{"formula": "Pt₂Ge₃(100)/MgAl₂C₂(10-11) junction", "xc": "r2SCAN+rVV10", "remark": "this method failed a lab check: work of separation", "work of separation per unit area [J/m^2]": 2.15}
{"formula": "CrP₂S₇ homobilayer", "xc": "r2SCAN+rVV10", "remark": "this method failed a lab check: work of separation", "separation energy per unit area [J/m^2]": 0.16}
{"formula": "Ba₂Nb₅O₉(001)/BaNb₄O₆(001) junction", "xc": "r2SCAN+rVV10", "work of separation per unit area [J/m^2]": 2.69, "minimum atom–atom distance between film and substrate [angstrom]": 2.07, "CPD [eV]": 1.99}
{"formula": "P42/mnm MgF2(101) on P63/mmc WS2(0001)", "xc": "r2SCAN+rVV10", "work of separation per unit area [J/m^2]": 0.28, "minimum atom–atom distance between film and substrate [angstrom]": 2.91, "interface dipole [eV]": 0.20}
{"formula": "Ru(0001) on V-ended V2AlC(0001) (211 MAX structure)", "xc": "r2SCAN+rVV10", "remark": "this method failed its lab check", "interface separation energy [J/m^2]": 6.14, "adhesion energy Wad (capped at twice the metal's surface energy) [J/m^2]": 6.14, "Young contact angle θY [°]": 27}
{"formula": "Mo₂B(101)/MgI₂(0001) junction", "xc": "r2SCAN+rVV10", "remark": "this method failed a lab check: work of separation", "work of separation per unit area [J/m^2]": 0.62}
{"formula": "R3m BaTiO3(11-20) on P21/c SrNb2O6(010)", "xc": "r2SCAN+rVV10", "work of separation per unit area [J/m^2]": 2.07, "minimum atom–atom distance between film and substrate [angstrom]": 1.93, "interface dipole [eV]": -0.08}
{"formula": "ScAlN₂(100) [wurtzite (11-20)]/SrZnO₂(001) junction", "xc": "r2SCAN+rVV10", "work of separation per unit area [J/m^2]": 2.57, "minimum atom–atom distance between film and substrate [angstrom]": 1.76, "interface dipole [eV]": 2.09}